Relaxed structures from a DFT study of interstitial Ni at the C core of the Frank partial of vacancy type in SiC (P63mc)

They can include metastable forms and reference structures, such as a clean host or a free molecule. Learned potentials proposed many of the starting structures, and made any amorphous part.

The defect in the dipole's cell (C360NiSi360, charge +2), relaxed in r2SCAN:
721
Lattice="15.9459 -19.0004 0.0069 16.0182 19.0004 0.1043 0 0 12.3107" pbc="T T T"
C 17.713 -11.617 0.035
C 15.942 -9.073 0.034
C 14.216 -6.504 0.035
Si 21.255 -10.849 0.057
C 21.255 -8.972 0.06
Si 19.475 -8.416 0.054
Si 24.803 -8.028 0.068
C 19.491 -6.534 0.068
Si 15.999 -5.933 0.056
Si 21.245 -5.854 0.074
C 16.052 -4.064 0.081
C 21.263 -3.991 0.089
Si 12.603 -3.371 0.05
Si 17.813 -3.436 0.094
C 17.886 -1.563 0.129
C 12.74 -1.537 0.099
Si 11.033 -0.927 0.139
Si 16.149 -0.94 0.126
Si 21.364 -0.91 0.141
C 8.943 2.892 0.112
C 14.28 3.401 0.129
C 19.482 3.421 0.141
Si 10.719 3.76 0.124
Si 21.239 3.987 0.14
Si 16.023 4.054 0.129
C 10.674 5.61 0.104
Si 7.097 5.797 0.073
C 21.266 5.847 0.106
C 16 5.927 0.111
Si 12.453 6.379 0.106
Si 17.764 6.57 0.109
C 7.121 7.687 0.069
C 12.466 8.255 0.092
C 17.765 8.464 0.091
Si 10.66 8.692 0.084
Si 15.99 9.079 0.09
C 10.667 10.57 0.068
C 10.952 0.872 0.202
C 16.115 0.926 0.155
Si 14.38 1.542 0.151
Si 19.535 1.552 0.201
C 21.27 0.918 0.289
Si 9.143 1.078 0.371
Si 5.876 0.663 1.287
C 8.091 -3.387 1.407
C 25.255 0.462 1.354
C 16.749 -16.74 1.521
C 13.223 -14.042 1.522
Si 15.018 -13.485 1.54
C 9.728 -11.116 1.524
Si 13.285 -10.837 1.545
C 7.951 -8.413 1.504
Si 11.531 -8.188 1.536
C 11.549 -6.312 1.542
C 6.194 -5.682 1.495
Si 8.017 -5.303 1.474
C 2.636 -2.89 1.482
Si 4.457 -2.268 1.475
Si 24.231 -1.101 1.541
C 4.275 -0.311 1.495
Si 0.73 0.336 1.495
Si 27.175 0.529 1.498
Si 2.613 2.917 1.539
C 18.595 -14.166 1.563
Si 20.367 -13.439 1.592
C 15.041 -11.571 1.558
C 20.388 -11.535 1.598
Si 18.595 -10.966 1.581
C 18.599 -9.076 1.588
C 13.278 -8.95 1.554
C 23.928 -8.73 1.608
Si 16.833 -8.45 1.579
Si 22.122 -8.285 1.603
C 16.857 -6.565 1.594
C 22.126 -6.423 1.611
Si 13.364 -5.858 1.574
Si 18.621 -5.929 1.608
Si 23.874 -5.7 1.604
C 18.661 -4.059 1.629
C 13.427 -4.005 1.602
C 23.852 -3.883 1.6
Si 15.209 -3.428 1.622
Si 20.409 -3.398 1.635
Si 10.003 -3.211 1.553
Si 25.504 -2.971 1.598
C 29.111 -2.933 1.583
C 10.203 -1.449 1.642
C 30.862 -0.304 1.58
C 27.353 2.516 1.582
C 6.193 2.56 1.558
Si 29.17 3.025 1.603
Si 23.866 3.793 1.581
C 8.007 5.258 1.626
C 23.924 5.638 1.594
C 13.361 5.836 1.647
Si 25.745 5.988 1.611
Si 9.768 6.12 1.639
Si 15.12 6.536 1.647
Si 20.407 6.503 1.642
C 9.794 7.995 1.625
Si 7.98 8.4 1.612
C 15.121 8.422 1.632
C 20.414 8.386 1.624
Si 23.991 8.697 1.612
Si 13.33 8.946 1.627
Si 18.653 9.074 1.626
C 13.323 10.844 1.611
C 18.645 10.976 1.612
Si 11.515 11.305 1.606
Si 22.212 11.392 1.61
Si 16.861 11.634 1.611
C 11.502 13.218 1.596
C 16.85 13.56 1.597
Si 13.222 14.09 1.591
Si 18.644 14.179 1.597
Si 14.965 16.756 1.582
C 15.293 -1.561 1.659
C 20.499 -1.54 1.673
Si 13.565 -0.941 1.662
Si 18.742 -0.935 1.673
C 13.54 0.909 1.684
C 18.691 0.928 1.727
Si 11.801 1.491 1.716
Si 16.955 1.56 1.694
C 11.655 3.308 1.666
Si 7.985 3.369 1.652
C 16.885 3.436 1.67
C 22.081 3.358 1.684
Si 13.4 3.985 1.663
Si 18.633 4.054 1.675
C 18.631 5.93 1.651
Ni 8.268 -1.393 1.821
Si 22.161 1.514 1.868
C 8.358 0.443 2.018
C 7.039 0.001 2.491
Si 24.47 1.272 2.839
C 14.021 -16.692 3.039
Si 8.862 -7.905 3.044
C 8.866 -6.013 3.025
Si 5.307 -5.001 3.034
C 5.338 -3.032 3.015
Si 7.178 -2.832 2.998
C 1.653 -0.311 3.042
Si 3.455 0.338 3.05
Si 15.844 -16.087 3.061
C 15.899 -14.165 3.08
Si 17.69 -13.531 3.102
Si 12.372 -13.308 3.062
C 17.712 -11.618 3.116
C 12.383 -11.398 3.08
Si 15.937 -10.965 3.102
Si 21.256 -10.849 3.143
Si 10.637 -10.597 3.067
C 15.943 -9.074 3.112
C 21.255 -8.971 3.14
C 10.613 -8.711 3.072
Si 14.189 -8.381 3.099
Si 19.476 -8.416 3.133
Si 24.803 -8.027 3.147
C 14.216 -6.505 3.113
C 19.491 -6.534 3.145
C 24.808 -6.16 3.143
Si 15.999 -5.934 3.133
Si 10.705 -5.663 3.098
Si 26.528 -5.262 3.141
C 10.775 -3.821 3.142
Si 23 -3.309 3.137
C 26.499 -3.335 3.135
Si 28.158 -2.333 3.117
C 23.161 -1.414 3.111
C 28.048 -0.272 3.064
Si 29.935 0.357 3.113
C 3.533 2.279 3.081
Si 5.316 3.05 3.115
C 24.686 3.089 3.101
Si 26.531 3.317 3.128
C 5.338 4.966 3.137
C 26.592 5.236 3.149
Si 23.066 6.316 3.143
C 10.667 10.57 3.147
Si 14.179 11.555 3.148
C 14.154 13.496 3.134
C 19.527 13.496 3.138
Si 15.933 14.189 3.135
C 15.904 16.119 3.123
Si 17.718 16.76 3.129
Si 21.245 -5.853 3.152
C 16.052 -4.065 3.157
C 21.263 -3.991 3.167
Si 12.597 -3.372 3.153
Si 17.813 -3.436 3.171
C 17.886 -1.564 3.204
C 12.719 -1.538 3.21
Si 11 -0.922 3.196
Si 16.149 -0.941 3.2
Si 21.364 -0.91 3.219
C 16.117 0.925 3.226
Si 14.383 1.541 3.22
C 8.989 2.949 3.219
C 14.281 3.401 3.203
C 19.481 3.421 3.219
Si 10.734 3.782 3.205
Si 21.239 3.986 3.218
Si 16.024 4.054 3.205
C 10.685 5.625 3.181
Si 7.094 5.793 3.163
C 21.266 5.847 3.183
C 16.001 5.928 3.189
Si 12.458 6.386 3.183
Si 17.764 6.57 3.187
C 7.12 7.686 3.152
C 23.072 8.189 3.15
C 12.469 8.259 3.17
C 17.766 8.464 3.17
Si 10.661 8.693 3.163
Si 21.319 8.942 3.16
Si 15.991 9.079 3.168
C 21.307 10.837 3.15
C 15.979 10.984 3.153
Si 19.537 11.573 3.152
C 11.036 0.878 3.267
Si 19.535 1.552 3.277
C 21.27 0.918 3.366
Si 9.268 1.135 3.414
Si 6.279 0.359 4.317
C 25.254 0.463 4.433
C 8.051 -3.464 4.521
C 4.477 -0.328 4.529
C 16.753 -16.741 4.603
C 18.595 -14.172 4.644
C 13.222 -14.043 4.6
Si 15.017 -13.486 4.619
C 15.04 -11.572 4.636
C 9.727 -11.119 4.602
Si 13.286 -10.839 4.624
C 13.28 -8.952 4.633
C 7.95 -8.417 4.585
Si 11.533 -8.193 4.62
C 11.558 -6.322 4.633
C 6.178 -5.705 4.575
Si 8.007 -5.34 4.563
Si 9.874 -3.106 4.646
C 2.639 -2.89 4.56
Si 4.464 -2.294 4.554
Si 24.231 -1.101 4.619
Si 0.745 0.335 4.575
Si 27.175 0.529 4.577
C 6.309 2.365 4.615
Si 2.618 2.911 4.615
Si 20.373 -13.456 4.675
C 20.39 -11.546 4.682
Si 18.597 -10.97 4.661
C 18.601 -9.079 4.667
C 23.929 -8.732 4.687
Si 16.835 -8.452 4.657
Si 22.123 -8.286 4.682
C 16.858 -6.566 4.671
C 22.127 -6.423 4.689
Si 13.37 -5.862 4.654
Si 18.622 -5.929 4.685
Si 23.874 -5.7 4.682
C 18.661 -4.059 4.706
C 13.439 -4.011 4.685
C 23.852 -3.882 4.678
Si 15.216 -3.43 4.701
Si 20.409 -3.398 4.712
Si 25.505 -2.97 4.676
C 29.113 -2.932 4.661
C 15.305 -1.564 4.736
C 20.499 -1.539 4.75
Si 13.584 -0.936 4.738
Si 18.743 -0.936 4.749
C 30.87 -0.303 4.662
C 27.353 2.516 4.66
Si 29.17 3.025 4.682
C 11.67 3.307 4.741
Si 8.012 3.362 4.72
C 16.884 3.436 4.748
Si 23.865 3.793 4.659
Si 13.408 3.987 4.741
C 8.008 5.253 4.712
C 23.923 5.638 4.672
C 13.364 5.837 4.724
C 18.631 5.93 4.729
Si 25.744 5.987 4.69
Si 9.769 6.116 4.717
Si 15.122 6.536 4.725
Si 20.407 6.503 4.72
C 9.794 7.992 4.705
Si 7.98 8.396 4.693
C 15.122 8.423 4.71
C 20.414 8.386 4.704
Si 23.991 8.695 4.692
Si 13.331 8.946 4.706
Si 18.654 9.073 4.707
C 13.324 10.844 4.691
C 18.646 10.975 4.696
Si 11.516 11.305 4.685
Si 22.204 11.383 4.693
Si 16.862 11.634 4.691
C 11.503 13.218 4.674
C 16.851 13.56 4.677
Si 13.223 14.091 4.67
Si 18.646 14.176 4.678
Si 14.968 16.758 4.661
C 10.019 -1.26 4.784
C 13.573 0.91 4.766
C 18.69 0.928 4.803
Si 11.846 1.492 4.783
Si 16.955 1.56 4.771
C 22.08 3.358 4.762
Si 18.633 4.054 4.753
C 8.821 -0.252 4.937
Si 22.159 1.514 4.946
C 7.497 -0.718 5.279
Si 24.469 1.272 5.916
Si 7.236 -2.565 5.967
C 14.024 -16.691 6.117
Si 15.847 -16.087 6.138
Si 12.371 -13.308 6.14
Si 10.636 -10.6 6.145
Si 8.865 -7.906 6.126
C 8.872 -6.02 6.104
Si 5.334 -4.956 6.109
C 5.382 -2.979 6.082
C 1.713 -0.311 6.101
C 28.051 -0.271 6.142
Si 3.542 0.338 6.094
C 3.561 2.264 6.145
C 15.898 -14.166 6.158
Si 17.69 -13.535 6.178
C 17.711 -11.622 6.193
C 12.382 -11.399 6.158
Si 15.937 -10.966 6.18
Si 21.258 -10.853 6.219
C 15.945 -9.075 6.19
C 21.258 -8.974 6.217
C 10.612 -8.715 6.151
Si 14.191 -8.382 6.178
Si 19.478 -8.418 6.21
Si 24.805 -8.028 6.225
C 14.221 -6.506 6.192
C 19.492 -6.535 6.223
C 24.809 -6.16 6.22
Si 16.003 -5.936 6.212
Si 21.246 -5.853 6.229
Si 10.7 -5.631 6.16
Si 26.529 -5.262 6.219
C 16.057 -4.066 6.236
C 21.264 -3.991 6.244
C 10.76 -3.766 6.183
Si 12.596 -3.372 6.219
Si 17.816 -3.437 6.249
Si 23 -3.309 6.214
C 26.5 -3.334 6.213
Si 28.16 -2.331 6.194
C 23.16 -1.414 6.188
Si 29.941 0.357 6.19
Si 5.356 2.964 6.157
C 24.685 3.089 6.179
Si 26.53 3.317 6.205
C 5.361 4.907 6.198
C 26.591 5.236 6.227
Si 7.099 5.778 6.239
Si 23.065 6.316 6.222
C 7.12 7.675 6.233
C 23.071 8.189 6.23
C 12.467 8.253 6.247
C 17.766 8.464 6.25
Si 10.661 8.69 6.241
Si 21.319 8.942 6.241
Si 15.991 9.079 6.247
C 10.668 10.568 6.225
C 21.307 10.835 6.234
C 15.979 10.984 6.233
Si 14.18 11.556 6.227
Si 19.545 11.584 6.231
C 14.156 13.498 6.212
C 19.546 13.515 6.217
Si 15.936 14.192 6.214
C 15.911 16.124 6.202
Si 17.731 16.76 6.204
C 17.891 -1.564 6.282
C 12.743 -1.542 6.278
Si 11.051 -0.912 6.293
Si 16.156 -0.94 6.278
Si 21.364 -0.91 6.296
C 11.053 0.887 6.326
C 16.126 0.925 6.308
Si 14.395 1.543 6.303
C 8.961 2.847 6.265
C 14.284 3.402 6.284
C 19.48 3.421 6.297
Si 10.732 3.747 6.274
Si 21.238 3.986 6.296
Si 16.026 4.055 6.285
C 10.678 5.6 6.257
C 21.265 5.846 6.262
C 16.002 5.928 6.267
Si 12.455 6.377 6.26
Si 17.765 6.57 6.266
C 21.268 0.918 6.444
Si 9.258 1.014 6.424
Si 19.532 1.551 6.356
C 8.064 -3.401 7.525
C 25.254 0.463 7.509
C 6.189 -5.683 7.649
Si 8.01 -5.289 7.612
C 2.647 -2.885 7.638
Si 4.476 -2.293 7.628
Si 0.773 0.336 7.642
C 16.765 -16.742 7.674
C 18.6 -14.179 7.715
C 13.221 -14.042 7.677
Si 15.015 -13.485 7.695
Si 20.381 -13.479 7.736
C 15.038 -11.571 7.713
C 20.394 -11.562 7.748
C 9.725 -11.119 7.68
Si 18.6 -10.976 7.735
Si 13.284 -10.836 7.701
C 18.604 -9.083 7.743
C 13.277 -8.948 7.71
Si 16.837 -8.454 7.734
C 7.949 -8.414 7.663
Si 11.53 -8.183 7.692
C 16.861 -6.568 7.749
C 11.552 -6.304 7.698
Si 13.369 -5.859 7.729
Si 9.879 -3.076 7.71
C 29.116 -2.93 7.738
Si 24.231 -1.101 7.697
C 4.444 -0.321 7.659
C 30.887 -0.301 7.732
Si 27.174 0.529 7.653
C 6.298 2.348 7.723
C 27.352 2.516 7.737
Si 2.633 2.904 7.687
Si 23.865 3.793 7.737
Si 13.225 14.092 7.748
Si 14.974 16.759 7.737
C 23.93 -8.735 7.763
Si 22.125 -8.286 7.758
C 22.128 -6.423 7.766
Si 18.624 -5.93 7.763
Si 23.875 -5.7 7.759
C 18.663 -4.06 7.784
C 13.436 -4.009 7.756
C 23.852 -3.882 7.755
Si 15.216 -3.43 7.776
Si 20.41 -3.398 7.79
Si 25.504 -2.97 7.753
C 15.311 -1.564 7.813
C 20.501 -1.539 7.828
C 10.04 -1.233 7.843
Si 13.594 -0.934 7.815
Si 18.745 -0.935 7.828
Si 6.153 0.423 7.768
C 13.57 0.911 7.843
Si 29.169 3.026 7.758
Si 8.023 3.32 7.797
C 11.664 3.305 7.821
C 16.884 3.436 7.828
C 22.08 3.358 7.84
Si 13.404 3.986 7.819
Si 18.633 4.054 7.832
C 8.015 5.219 7.78
C 23.922 5.637 7.751
C 13.362 5.835 7.803
C 18.631 5.93 7.808
Si 25.744 5.987 7.768
Si 9.771 6.103 7.792
Si 15.121 6.536 7.803
Si 20.407 6.503 7.799
C 9.795 7.983 7.78
Si 7.981 8.393 7.767
C 15.121 8.422 7.788
C 20.414 8.387 7.784
Si 23.99 8.698 7.771
Si 13.33 8.944 7.783
Si 18.655 9.077 7.785
C 13.324 10.843 7.768
C 18.648 10.981 7.773
Si 11.516 11.305 7.762
Si 22.21 11.398 7.769
Si 16.864 11.637 7.769
C 11.505 13.218 7.751
C 16.856 13.563 7.755
Si 18.653 14.182 7.754
C 18.69 0.928 7.884
Si 11.839 1.493 7.862
Si 16.954 1.561 7.854
C 8.849 -0.179 7.962
Si 22.159 1.514 8.023
C 7.486 -0.697 8.226
Si 7.241 -2.551 8.969
Si 24.47 1.272 8.994
C 14.024 -16.691 9.189
Si 15.847 -16.087 9.21
C 15.898 -14.165 9.231
Si 17.69 -13.534 9.25
Si 12.371 -13.307 9.217
C 12.381 -11.397 9.235
Si 10.635 -10.596 9.22
C 10.609 -8.709 9.223
Si 8.862 -7.889 9.198
C 8.865 -5.992 9.172
Si 10.698 -5.623 9.228
Si 5.339 -4.945 9.185
C 10.762 -3.758 9.248
C 5.39 -2.966 9.156
C 1.699 -0.309 9.19
C 28.051 -0.271 9.214
Si 3.518 0.345 9.219
C 3.557 2.271 9.234
C 17.711 -11.621 9.267
Si 15.937 -10.966 9.256
Si 21.259 -10.853 9.287
C 15.944 -9.075 9.267
C 21.258 -8.974 9.291
Si 14.19 -8.381 9.253
Si 19.478 -8.418 9.287
Si 24.805 -8.028 9.301
C 14.221 -6.506 9.266
C 19.492 -6.535 9.301
C 24.809 -6.16 9.297
Si 16.003 -5.935 9.288
Si 21.246 -5.854 9.307
Si 26.529 -5.262 9.296
C 16.057 -4.065 9.312
C 21.264 -3.991 9.323
Si 12.599 -3.37 9.292
Si 17.816 -3.436 9.326
Si 23 -3.309 9.292
C 26.5 -3.334 9.29
Si 28.16 -2.331 9.27
C 23.16 -1.414 9.266
Si 29.939 0.358 9.259
Si 5.346 2.987 9.275
C 24.685 3.089 9.256
Si 26.531 3.317 9.283
C 5.356 4.92 9.272
C 26.592 5.237 9.305
C 10.676 5.597 9.337
Si 7.102 5.775 9.308
C 21.266 5.847 9.34
C 16.001 5.927 9.345
Si 23.065 6.317 9.3
Si 12.453 6.375 9.339
Si 17.764 6.571 9.343
C 7.122 7.672 9.302
C 23.071 8.191 9.308
C 12.466 8.251 9.325
C 17.766 8.465 9.326
Si 10.66 8.689 9.317
Si 21.32 8.948 9.318
Si 15.991 9.08 9.324
C 10.667 10.567 9.301
C 21.31 10.844 9.31
C 15.98 10.985 9.31
Si 14.18 11.556 9.304
Si 19.548 11.59 9.308
C 14.158 13.498 9.289
C 19.551 13.521 9.295
Si 15.939 14.193 9.291
C 15.913 16.124 9.28
Si 17.734 16.762 9.284
C 17.892 -1.564 9.36
C 12.751 -1.541 9.35
Si 11.065 -0.907 9.361
Si 16.157 -0.94 9.357
Si 21.364 -0.91 9.375
C 11.053 0.888 9.41
C 16.115 0.926 9.39
Si 14.379 1.543 9.388
Si 19.534 1.551 9.435
C 8.955 2.84 9.352
C 14.278 3.402 9.363
C 19.481 3.421 9.375
Si 10.726 3.743 9.357
Si 21.238 3.986 9.374
Si 16.023 4.054 9.363
C 21.269 0.917 9.523
Si 9.257 1.003 9.461
C 8.056 -3.359 10.601
C 25.255 0.462 10.587
C 16.751 -16.739 10.748
C 7.95 -8.407 10.738
C 6.188 -5.673 10.728
Si 8.003 -5.268 10.685
C 2.651 -2.881 10.718
Si 4.482 -2.273 10.711
Si 0.732 0.337 10.713
Si 27.176 0.529 10.729
C 18.594 -14.167 10.789
C 13.223 -14.042 10.754
Si 15.018 -13.485 10.772
Si 20.367 -13.441 10.802
C 15.04 -11.571 10.79
C 20.387 -11.537 10.816
C 9.727 -11.115 10.757
Si 18.595 -10.967 10.809
Si 13.285 -10.837 10.778
C 18.6 -9.077 10.82
C 13.279 -8.95 10.786
C 23.929 -8.733 10.839
Si 16.834 -8.45 10.812
Si 22.123 -8.287 10.835
Si 11.532 -8.189 10.762
C 16.858 -6.565 10.827
C 22.127 -6.424 10.844
C 11.556 -6.318 10.76
Si 13.369 -5.861 10.802
Si 18.622 -5.929 10.841
Si 23.874 -5.701 10.836
C 13.44 -4.01 10.827
C 23.852 -3.883 10.832
Si 9.887 -3.095 10.782
Si 25.504 -2.971 10.83
C 29.113 -2.932 10.815
Si 24.231 -1.101 10.774
C 4.434 -0.317 10.764
C 30.864 -0.303 10.804
C 6.285 2.436 10.83
C 27.354 2.516 10.814
Si 2.615 2.917 10.764
Si 29.171 3.025 10.835
Si 23.866 3.793 10.814
C 23.924 5.638 10.828
Si 25.745 5.989 10.845
Si 7.981 8.396 10.842
Si 23.991 8.702 10.846
C 13.323 10.843 10.844
C 18.649 10.983 10.849
Si 11.515 11.304 10.839
Si 22.211 11.404 10.845
Si 16.865 11.638 10.846
C 11.503 13.218 10.828
C 16.857 13.564 10.833
Si 13.223 14.09 10.824
Si 18.656 14.185 10.832
Si 14.967 16.757 10.813
C 18.661 -4.059 10.862
Si 15.217 -3.428 10.851
Si 20.409 -3.398 10.868
C 15.311 -1.562 10.889
C 20.499 -1.539 10.907
C 10.044 -1.253 10.898
Si 13.592 -0.933 10.892
Si 18.742 -0.935 10.907
C 8.853 -0.283 10.922
C 13.542 0.913 10.934
Si 16.953 1.56 10.931
C 11.655 3.303 10.907
Si 8.009 3.35 10.875
C 16.884 3.436 10.905
C 22.081 3.358 10.917
Si 13.399 3.983 10.9
Si 18.633 4.054 10.909
C 8.012 5.241 10.855
C 13.359 5.834 10.881
C 18.632 5.93 10.885
Si 9.768 6.111 10.869
Si 15.119 6.535 10.88
Si 20.407 6.504 10.876
C 9.795 7.988 10.857
C 15.12 8.421 10.865
C 20.414 8.389 10.859
Si 13.329 8.944 10.86
Si 18.655 9.078 10.862
C 18.69 0.928 10.961
Si 11.797 1.488 10.96
Si 22.161 1.514 11.101
Si 6.102 0.532 11.258
C 7.573 -0.659 11.375
Si 7.253 -2.551 12.096
Si 24.471 1.272 12.071
C 8.862 -5.989 12.248
C 5.397 -2.954 12.246
C 14.022 -16.691 12.269
Si 15.844 -16.087 12.29
C 15.899 -14.165 12.311
Si 17.691 -13.53 12.33
Si 12.372 -13.307 12.295
C 12.382 -11.396 12.313
Si 15.937 -10.965 12.334
Si 10.636 -10.594 12.298
C 10.611 -8.704 12.301
Si 14.188 -8.38 12.332
Si 8.859 -7.89 12.274
Si 10.707 -5.658 12.291
Si 5.341 -4.941 12.266
C 10.782 -3.82 12.291
Si 28.158 -2.333 12.348
C 23.16 -1.414 12.344
C 1.628 -0.312 12.251
C 28.048 -0.272 12.294
Si 3.41 0.332 12.271
Si 29.935 0.357 12.34
C 3.531 2.286 12.303
Si 5.304 3.111 12.332
C 24.686 3.089 12.334
C 5.329 5.001 12.339
C 24.808 -6.16 12.375
Si 26.528 -5.262 12.373
Si 23 -3.309 12.37
C 26.499 -3.335 12.368
Si 26.532 3.317 12.36
C 26.593 5.237 12.382
Si 23.066 6.318 12.376
C 23.072 8.191 12.383
Si 21.32 8.947 12.393
C 21.311 10.843 12.385
C 15.978 10.984 12.385
Si 14.178 11.555 12.38
Si 19.548 11.589 12.386
C 14.154 13.496 12.366
C 19.553 13.522 12.375
Si 15.933 14.19 12.367
C 15.903 16.119 12.355
Si 17.716 16.758 12.358
